{"compound": "a-InGaZnO₄", "system": "O atom (bonded to 2 In and 2 Zn; 2.10 Å from the defect) at interstitial H (charge -1; as a hydroxyl; nearest metals Zn at 2.3 Å, In at 2.4 Å, Zn at 2.4 Å, Zn at 2.5 Å and Zn at 2.8 Å)", "method": "HSE06 on r2SCAN geometries", "remark": "such values missed their lab check; a learned potential made the glass; it may ionize in a larger cell; metals trap two of the electrons, and in HSE06 such forms are almost never as stable as charge +1; includes a lasting rearrangement of the glass", "electric quadrupole coupling constant C_Q of the O-17 nucleus [MHz]": 1.19}